Crystal	System	Method	Remark	Result
Cu₂O(100) with 5.6 bridging OH/nm² (model of native copper oxide)	reaction butanal → C4H7O* + H* (by C-H scission), slab cell with a surface area of 1.43 nm²	rev-vdW-DF2//r²SCAN+rVV10	not checked against measurements	reaction energy (from the separated reactants to the adsorbed products, with the surface annealed) -0.17 eV
amorphous SiO₂ with 4.1 OH per 100 Å² of surface	reaction [C6H4N3]* + Mo(CO)6 → [C6H4N3]Mo(CO)5* + CO at a full inhibitor layer of benzotriazole (bound by benzotriazole + OH* → C6H4N3* + H2O; 2.1 per nm²), slab cell with a surface area of 1.45 nm²	HSE06-D3(BJ)//r²SCAN+rVV10	not checked against measurements; one patch of a glass that a learned potential made; the slab has a lower form	reaction energy (from the separated reactants to the adsorbed products) -0.13 eV; reaction energy (from the separated reactants to the separated products) 0.07 eV